Computed values

Within HSE06 on r2SCAN geometries, an In atom (bonded to 6 O; 3.68 Å from the defect) at interstitial H (charge -1; as a hydroxyl; nearest metals In at 2.5 Å, In at 2.6 Å, In at 2.7 Å, Zn at 2.8 Å and In at 2.8 Å) in amorphous 3:1:1 indium-gallium-zinc oxide (remark: such values missed their lab check, which had only other elements; a learned potential made the glass; metals trap two of the electrons, and in HSE06 such forms are almost never as stable as charge +1; includes a lasting rearrangement of the glass) is found to have a ¹¹⁵In NMR quadrupolar coupling parameter C_Q of 100 MHz.

An In atom (bonded to 5 O; 2.41 Å from the defect) at interstitial H (charge -1; as a hydroxyl; nearest metals Zn at 2.2 Å, In at 2.4 Å, In at 2.6 Å, Ga at 2.7 Å and Zn at 3.2 Å) in amorphous 4:1:1 indium-gallium-zinc oxide was studied in HSE06 on r2SCAN geometries (remark: such values missed their lab check, which had only other elements; a learned potential made the glass; the structure isn't a minimum in HSE06; metals trap two of the electrons, and in HSE06 such forms are almost never as stable as charge +1; includes a lasting rearrangement of the glass), where its ¹¹⁵In NMR quadrupolar coupling parameter C_Q equals 182 MHz.

An S atom (in ClOS; bonded to O and Cl) of reacted SOCl2 (split into ClOS (on Si) and Cl (on Si)) on Si(100)-(2×1), with one H on each dimer atom (coverage 0.85 per nm²) was studied in HSE06 ΔSCF on r2SCAN+rVV10 geometries (remark: not checked against measurements; other products may be lower; less sure, as electrons probably drifted into a level that the hole pulls down), where its S 2p3/2 XPS peak shift on the binding-energy scale (zero at S bonded to O and 2 Cl in gas-phase SOCl<sub>2</sub>) equals -5.07 eV.

The fluorine–vacancy complex (F<sub>O</sub>–v<sub>Si</sub>) in alpha-quartz SiO<sub>2</sub> [P3<sub>2</sub>21, #154] (charge -1, atom: Si with 5 O at 1.67 to 1.83 Å and 1 Si at 2.50 Å, 1.8 Å from the defect) was studied in DFT-r2SCAN, where its QTAIM atomic charge of Si in the ground state equals 3.22 e and its change in Si Bader charge relative to the perfect crystal equals -0.01 e.

Within DFT-r2SCAN, a Zn atom (bonded to 4 O; 3.79 Å from the defect) at interstitial H (charge -1; as H on metal; nearest metals Zn at 1.7 Å, Zn at 1.8 Å, In at 2.2 Å, Zn at 2.5 Å and In at 3.2 Å) in amorphous InGaZnO<sub>4</sub> (remark: such values missed their lab check; a learned potential made the glass; usually not the lowest form at this charge) is found to have a ⁶⁷Zn C_Q of -14.9 MHz and an EFG asymmetry parameter η of 0.33.

Ru on Rh's site at the antiphase boundary on (110) in RhAl [Pm-3m] (with a shift of 1/2[1-11], after sliding sideways from the ideal structure) was studied in PBEsol on r2SCAN geometries (remark: not checked against measurements), where its segregation energy at the site closest to the fault plane (negative = bound) equals 0.620 eV and its ΔE<sub>seg</sub> (most favorable site near the fault, negative = segregation favored) equals 0.144 eV.

Within HSE06 on r2SCAN geometries, Si (Fd-3m) substitutionally doped with 1.5×10²¹ cm⁻³ Ga (3.12 at.%) (periodically repeated neutral dopants, lattice constants fixed at the undoped r2SCAN values, no SOC) (remark: not checked against measurements) is found to have an E<sub>F</sub> depth below E<sub>V</sub> (undoped host in the RBA, same hole density p) of 0.394 eV and a g(E<sub>F</sub>) of the undoped host in the rigid-band model at equal hole concentration of 6.3e+21 per eV per cm³.

SrZrO<sub>3</sub> crystallized in a perovskite lattice (P21/c film in (111) orientation, strained -2% along both in-plane directions) was studied in DFT-PBEsol (remark: not checked against measurements), where its lowest Γ-point optical phonon frequency (20-atom cell, no LO-TO splitting) equals 98 1/cm and its ω<sub>max</sub>(Γ) (optical modes, 20-atom cell, no LO-TO splitting) equals 794 1/cm.

a free-standing HfO<sub>2</sub> slab (parent phase: polar orthorhombic Pca21, orientation: (110), cation layers: 5) (bulk P ∥ c, clean slab) was studied in HSE06 on r2SCAN+rVV10 geometries (remark: not checked against measurements), where its surface formation energy (mean of both faces) equals 1.77 J m⁻², its energy difference E − E<sub>m</sub> (m: bulk monoclinic P21/c phase) equals 878.1 meV per cation, its parent-crystal ΔE vs. bulk monoclinic (P21/c) equals 72.4 meV per cation and its abs. face-to-face vacuum-level offset equals 0.10 eV.

Within transition-state theory on HSE06-D3(BJ)//r2SCAN+rVV10, the reaction Ru(tmm)(CO)3 → Ru(tmm)(CO)2* + CO (Ru(tmm)(CO)3 = tricarbonyl(trimethylenemethane)ruthenium) at a full inhibitor layer of (dimethylamino)trimethylsilane (bound by SiMe3(NMe2) + H* → SiC3H9* + C2H7N; 2.7 per nm²), less one molecule per cell, on non-crystalline Al<sub>2</sub>O<sub>3</sub> with 7.2 surface OH groups per square nanometer (1.11 nm² surface unit cell, gas-phase pressure of 10 Pa) (remark: not checked against measurements; one patch of a glass that a learned potential made; the slab has a lower form; with estimated vibrations) is found to have an Arrhenius activation energy of the reaction from the adsorbed state at 250 °C of 1.79 eV, a log10 k<sub>fwd</sub> (k<sub>fwd</sub> in s⁻¹, adsorbed reactant) at 250 °C of -4.2, a log10 of the rate constant of the reverse reaction in s⁻¹ at 250 °C of 11.5 and a log10 of the fraction of impinging molecules that react at 250 °C of -15.0.

Within rev-vdW-DF2, the (210) facet of CoSi [P2<sub>1</sub>3, #198] (outer planes as cut: Co/Si/Si/Co at depths of 0.0/0.1/0.2/0.3 Å) (remark: not checked against measurements) is found to have a work function φ of 4.79 eV. When CoSi (P213) is measured, the work function is 4.87 eV (polycrystal).

A substitutional sulfur impurity at the nitrogen site (S<sub>N</sub>) in β-Si<sub>3</sub>N<sub>4</sub> (-2 charge state, spin-1/2, at the N site with 3 Si neighbors at an average distance of 1.74 Å, near-C1 symmetry) was studied in DD-PBE0 on HSE06 geometries (remark: this charge is never the stable one), where its total spin population on the N atoms equals 0.23 electrons, its total spin population on the S atoms equals 0.14 electrons and its total spin population on the Si atoms equals 0.63 electrons.

Within r2SCAN ΔSCF on r2SCAN+rVV10 geometries, an F atom (bonded to C; one of 6 alike) of intact adsorbed hexafluorobutadiene on bare (0001)-oriented cobalt surface (surface coverage 1.19 nm⁻²) (remark: not checked against measurements) is found to have a F 1s binding energy plus the adsorbate-free surface's work function, minus the 1s binding energy of F bonded to C in gaseous C<sub>4</sub>F<sub>6</sub> at 1.35 Å from its heavy neighbor of -2.64 eV, an initial-state part of the F 1s shift (relative to F bonded to C in gaseous C4F6, 1.35 Å from its heavy neighbour, after adding the adsorbate-free surface's work function) of 0.21 eV and a final-state (screening) part of the F 1s shift (relative to F bonded to C in gaseous C4F6, 1.35 Å from its heavy neighbour, after adding the adsorbate-free surface's work function) of -2.85 eV.

a single gas-phase pair of neutral Zn and Ba atoms (zero of energy at infinitely separated atoms, lowest electronic state obtained) was studied in scalar-relativistic CCSD(T) (remark: not checked against measurements), where its interaction energy ΔE<sub>int</sub> at 2.8 Å equals 0.989 eV, its interaction energy ΔE<sub>int</sub> at 3 Å equals 0.563 eV and its interaction energy ΔE<sub>int</sub> at 3.25 Å equals 0.266 eV.

A Ga atom (with a share of the trapped electrons; neighbours O at 1.97, 1.98, 1.99 and 2.05 Å; nearest metal Ga at 2.64 Å; 1.64 Å from the defect) at an O vacancy (charge 0; the missing O was bonded to 3 Ga; nearest metals Ga at 1.6 Å, Ga at 1.6 Å, Ga at 2.3 Å, Ga at 3.3 Å and Ga at 3.7 Å) in amorphous gallium-zinc oxide (5:1 Ga:Zn) was studied in DFT-r2SCAN (remark: a learned potential made the glass), where its defect-induced increase in the s-electron population of the atom's sphere equals 0.07.

Within r2SCAN+rVV10, bis(cyclopentadienyl)ruthenium adsorbed on amorphous TiO2 with 4.1 OH per nm² (1.46 nm² cell) (remark: not checked against measurements; one patch of a glass that a learned potential made) is found to have an adsorption energy for molecular (undissociated) adsorption, negative if favorable of -1.06 eV.

the 180° DW on (10-10) in wurtzite-type Al<sub>0.833</sub>Ca<sub>0.083</sub>Hf<sub>0.083</sub>N (inversion domain boundary of zigzag IDB* type, one randomly generated alloy arrangement with 216 sites) was studied in HSE06 on r2SCAN+rVV10 geometries (remark: not checked against measurements), where its domain-wall energy equals 181 mJ/m² and its average domain wall migration barrier per unit area for a one-step advance of a flat wall equals 398 mJ/m².

Within LAK + Landauer transport, Al-site Ru in the Σ5 (310)/[001] symmetric tilt GB of NiAl with the CsCl structure (boundary loaded with 1.29 solute atoms per nm²) (remark: the same calculation in r2SCAN missed its lab check on pure metals' clean boundaries; may not be converged) is found to have a change in specific resistance relative to the clean grain boundary of 0.188 fΩ m², a specific resistance (resistance × area) of 0.783 fΩ m², a mean electron reflectivity of 43.9 % and an area-normalised Landauer conductance, G/A of 0.5602 ×10¹⁵ S/m².

The reaction H2(g) + Cl* → H* + HCl(g) (exchange with a surface group; the two bonds swap partners) at a surface Ge atom next to Si on Cl-passivated Si(001)-(2×1) (2.36 nm² slab cell) was studied in r2SCAN+rVV10 (remark: not checked against measurements), where its binding energy before reaction (negative if bound) equals -0.03 eV.

The jump of one solute Co atom into a neighboring Nb vacancy in Nb [Im-3m] (2.86 Å jump with fractional vector 0.5, 0.5, 0.5) was studied in DFT-PBEsol (remark: not checked against measurements), where its energy barrier E<sub>b</sub> equals 1.19 eV.

Within r2SCAN+rVV10, a 3-layer stack of WS2 in AbA CaC AbA stacking (sites lettered from the bottom, anions in capitals) (remark: not checked against measurements) is found to have a layer-layer binding energy per vdW interface of 22.01 meV/Å².

TiCl<sub>4</sub> on the clean TiO<sub>2</sub>-terminated tetragonal SrTiO<sub>3</sub>(001) surface (intact molecule, surface coverage 0.83 nm^-2) was studied in HSE06-D3//r2SCAN+rVV10 (remark: not checked against measurements; partly dissociated, with a bond stretched by over 18%; the real surface's reconstruction is left out; at best metastable, as a reacted form is lower in r2SCAN+rVV10; a bond of the surface opens), where its adsorption energy, negative when adsorption is favourable equals -3.79 eV.

the gas-phase dissociative ionization e⁻ + InF3(PMe3) → InF3 + PMe3⁺ + 2 e⁻ was studied in B2GP-PLYP-D3(BJ)//ωB97X-D3(BJ) (remark: not checked against measurements), where its thermodynamic threshold (T = 0 K) equals 9.43 eV.

gaseous CF3CHFCHF was studied in ωB97M-V//ωB97X-D3(BJ) (remark: not checked against measurements), where its adiabatic ionization energy equals 8.92 eV.

Mo(321) with adsorbed CN was studied in rev-vdW-DF2, where its minimum bond length from adsorbed-species carbon to surface molybdenum equals 2.06 Å, its minimum bond length from adsorbed-species nitrogen to surface molybdenum equals 2.14 Å and its length of the C–N bond in the adsorbed state equals 1.32 Å.

the reaction 3/2 RuSi(s) + Ru(dmbd)(CO)3(g) → 3/2 SiO2(s) + 5/2 Ru(s) + 13/2 C(s) + 5/2 CH4(g) (dmbd: 2,3-dimethylbutadiene) was studied in optB88-vdW//rev-vdW-DF2 (remark: this method missed its lab check, putting depositions too far uphill), where its electronic energy change of the reaction, ΔE equals -9.35 eV, its thermodynamic driving force as ΔG of reaction at 200 °C, each gas at 1 bar equals -9.54 eV, its thermodynamic driving force as ΔG of reaction at 300 °C, each gas at 1 bar equals -9.56 eV and its thermodynamic driving force as ΔG of reaction at 400 °C, each gas at 1 bar equals -9.57 eV.

wurtzite ZnO with Li on 16.7% of the cation sites and B on 16.7% of the cation sites (stress-free, one quasi-random Zn32Li8B8O48 cell, single domain) was studied in DFT-r2SCAN (remark: the same calculation in r2SCAN+rVV10 missed its lab check), where its piezoelectric coefficient d<sub>33</sub> equals 14.1 pm/V, its piezoelectric coefficient d<sub>31</sub> equals -6.2 pm/V, its piezoelectric coefficient d<sub>15</sub> equals -9.2 pm/V and its d33,f (clamped film, along c) equals 8.15 pm/V.

zirconium substituting for titanium at the 180-degree domain wall on (100) in tetragonal PbTiO<sub>3</sub> (a and b constrained to SrTiO<sub>3</sub> substrate values, total defect charge q = 0, defect at x, y, z = (0.5, 0.5, 0.5) in the non-polar parent phase cell, one per 65 Å² of wall area) was studied in LDA on r2SCAN+rVV10 geometries (remark: not checked against measurements), where its defect-to-DW binding energy (positive means attraction) equals 0.083 eV and its abs(ΔE) between the two domains equals 0.002 eV.

Within r2SCAN with a full core hole, an O atom (neighbours Ga at 1.80 Å (which has 4 O), Ga at 1.83 Å (4 O), In at 2.17 Å (6 O)) in amorphous 4:2:3 indium-gallium-zinc oxide (pristine structure from quench run 2, 1 eV line broadening, absolute energy scale set by the measured peak of ZnO) (remark: such values missed their lab check; a learned potential made the glass) is found to have a photon energy at which the O K-edge absorption cross section first reaches 0.25 Mb of 532.79 eV, a spectral centroid E<sub>c</sub> of the oxygen K-edge absorption in the range 528 to 548 eV of 538.87 eV, an E<sub>peak</sub> (O K-edge XAS, peak 1 of 3) of 534.7 eV, an absorption peak position E<sub>peak</sub> at the O K edge (peak 2 of 3) of 538.3 eV and a position of the 3rd of 3 oxygen K-edge X-ray absorption peaks of 546.8 eV.

t-phase ZrO<sub>2</sub> (space group P42/nmc) with 12.5 cation% La and 12.5 cation% Ta (relaxed lattice parameters and positions (zero stress), one Zr<sub>24</sub>La<sub>4</sub>Ta<sub>4</sub>O<sub>64</sub> SQS, no configurational averaging) was studied in DFT-PBEsol (remark: not checked against measurements), where its pseudocubic short-axis length equals 5.146 Å, its median of the three pseudocubic lattice parameters equals 5.158 Å and its pseudocubic long-axis length equals 5.212 Å.

Within RPBE-D3//r2SCAN+rVV10, the SiH<sub>2</sub>I<sub>2</sub>/InP(110) adsorption system with a bare substrate (coverage 0.68 per nm², reacted: split into SiH2I (on In and P) and I (on In), 1 I-Si bond opened) (remark: the same calculation in r2SCAN+rVV10 missed its lab check; other products may be lower) is found to have an energy change on reactive adsorption of the gas-phase molecule (negative if exothermic) of -1.82 eV.

a 5-atom Au cluster on θ-TaN(0001), with a full layer of NH in the places of the next N (lowest flat-lying form) was studied in DFT-PBEsol (remark: an idealized termination), where its min. d(Au–Au), intracluster equals 2.57 Å, its nearest-neighbor distance to a surface H atom equals 2.36 Å, its net atomic charge summed over the cluster, Bader method equals -0.61 e, its Hirshfeld-partitioned net spin moment on the supported cluster equals 0.0 Bohr magnetons and its adhesion energy relative to the free cluster frozen in its supported geometry (positive = bound) equals 1.65 eV.